Calculations on rhombohedral CdGeIn₄O₈ [R3m] with PBEsol+D3(BJ) (remark: doubtful: the gap is so narrow that the bands may be inverted) yield a harmonic mean of the directional hole effective masses of 1.494 m_e.
Calculations on rhombohedral magnesium zinc gallium oxide MgZn₂Ga₂O₆ [R3m] with GGA-PBEsol yield a softest optical mode frequency at q = 0 (negative if unstable) of 57.70 cm^-1, a mean electronic dielectric constant ε_∞ of 4.238, a directionally averaged long-wavelength refractive index of 2.059 and a birefringence Δn (n_e − n_o) of -0.017.